Simulation summary

HfTi2TaN4 [P3m1], niobium substituting for tantalum (site 2 of 2), 25% Nb by PBEsol -> mean density of states in a window of roughly ±0.4 eV centred on EF 0.363 states/eV per atom
TiMo2GaC2 [P63/mmc] by r²SCAN -> mean density of states in a window of roughly ±0.4 eV centred on EF 0.420 states/eV per atom
CuSbAs2 [I-42d] by PBEsol -> mean density of states in a window of roughly ±0.4 eV centred on EF 0.256 states/eV per atom
Ti5Cu2Al3 [P-1], neutral copper on the titanium site (next to 8 Al and 4 Ti), 30-atom cell by r²SCAN -> mean density of states in a window of roughly ±0.4 eV centred on EF 0.837 states/eV per atom
Sc2AlSi2 [P4/mbm], germanium substituting for aluminum, 1 in 6 by LDA+SOC -> mean density of states in a window of roughly ±0.4 eV centred on EF 0.422 states/eV per atom
C49 titanium disilicide, antimony substituting for silicon (12-fold site), 1 in 36 by MS-PBEl -> mean density of states in a window of roughly ±0.4 eV centred on EF 0.295 states/eV per atom
infinite-layer SrCuO2 [P4/mmm] by HISS -> mean density of states in a window of roughly ±0.4 eV centred on EF 0.136 states/eV per atom
Zr3Pd2In [P4/mmm], neutral palladium on the indium site, 24-atom cell by r2SCAN+SOC -> mean density of states in a window of roughly ±0.4 eV centred on EF 0.977 states/eV per atom
Pt3Cu2Al3 [P4mm], neutral missing aluminum atom (next to 4 Al, 4 Cu and 4 Pt), 32-atom cell by HSE06 -> mean density of states in a window of roughly ±0.4 eV centred on EF 0.292 states/eV per atom
TaSn2S3Se3 [P3m1], neutral S-on-Se antisite (site 1 of 3), 36-atom cell by rVV10 -> mean density of states in a window of roughly ±0.4 eV centred on EF 0.279 states/eV per atom
Ba3Sn8Bi [P3m1] by HSE06 -> mean density of states in a window of roughly ±0.4 eV centred on EF 0.413 states/eV per atom
Ti4Zr2C5 [C2/m], niobium substituting for zirconium, 1 in 6 by optB88-vdW -> mean density of states in a window of roughly ±0.4 eV centred on EF 0.471 states/eV per atom
B2 PdCu by HSE06 -> mean density of states in a window of roughly ±0.4 eV centred on EF 0.373 states/eV per atom
PdAuAg6 [P-6m2] by r²SCAN -> mean density of states in a window of roughly ±0.4 eV centred on EF 0.270 states/eV per atom
MgLaRh4 [F-43m], neutral missing lanthanum atom, 24-atom cell by PBEsol -> mean density of states in a window of roughly ±0.4 eV centred on EF 1.127 states/eV per atom
Y2TaNbSi2 [P-4m2] by BLYP -> mean density of states in a window of roughly ±0.4 eV centred on EF 0.796 states/eV per atom
Hf3Ta4C7 [P1] by r²SCAN -> mean density of states in a window of roughly ±0.4 eV centred on EF 0.245 states/eV per atom
Fe5Al3B2 [P4/mbm] by PBEsol -> mean density of states in a window of roughly ±0.4 eV centred on EF 0.920 states/eV per atom, spin polarization ratio near the Fermi energy -55.25 %, maximum spin magnetic moment on a single atom 0.792 μ_B
TaNbC2 [P-3m1] by optB88-vdW (remark: doubtful) -> mean density of states in a window of roughly ±0.4 eV centred on EF 0.393 states/eV per atom
Nb9Mo7 [Pm-3m] by rev-vdW-DF2 -> mean density of states in a window of roughly ±0.4 eV centred on EF 0.740 states/eV per atom
Sc5Ge2Te2 [Cmce], arsenic substituting for germanium, 1 in 8 by r2SCAN+SOC -> mean density of states in a window of roughly ±0.4 eV centred on EF 0.796 states/eV per atom
GeSi8C [Imm2], arsenic substituting for silicon (site 5 of 8), 1 in 40 by GFN1-xTB (tight binding) -> mean density of states in a window of roughly ±0.4 eV centred on EF 0.170 states/eV per atom
Hf2GaC [R3m], neutral missing hafnium atom (site 2 of 2), 28-atom cell by r²SCAN -> mean density of states in a window of roughly ±0.4 eV centred on EF 0.398 states/eV per atom
La2Pd4ZnAl3 [C222], yttrium substituting for lanthanum, 1 in 8 by HSE06 (remark: doubtful: it relaxed to a cell whose proportions differ from the given one's by over 8%) -> mean density of states in a window of roughly ±0.4 eV centred on EF 0.444 states/eV per atom
PdAsO4 [I41md] by r²SCAN -> mean density of states in a window of roughly ±0.4 eV centred on EF 0.327 states/eV per atom
Pt5SSe4Te5 [P3m1], neutral missing tellurium atom (site 4 of 5), 45-atom cell by r²SCAN -> mean density of states in a window of roughly ±0.4 eV centred on EF 0.335 states/eV per atom
AuIn2 [Fm-3m] by r²SCAN -> mean density of states in a window of roughly ±0.4 eV centred on EF 0.328 states/eV per atom
YAuAl [Pnma] by MS0 -> mean density of states in a window of roughly ±0.4 eV centred on EF 0.494 states/eV per atom
PtCu3Al [R3m], neutral platinum on the copper site (next to 3 Al, 6 Cu and 3 Pt), 35-atom cell by HSE06 -> mean density of states in a window of roughly ±0.4 eV centred on EF 0.312 states/eV per atom
Ta2N [P-31m] by r²SCAN -> mean density of states in a window of roughly ±0.4 eV centred on EF 0.343 states/eV per atom
SrPd2GeP [I4mm], neutral P vacancy, 25-atom cell by HSE06 -> mean density of states in a window of roughly ±0.4 eV centred on EF 0.343 states/eV per atom
Hf3Ta2S3Se7 [P3m1], I substituting for Se (site 4 of 7), 1 in 21 by TASK -> mean density of states in a window of roughly ±0.4 eV centred on EF 0.329 states/eV per atom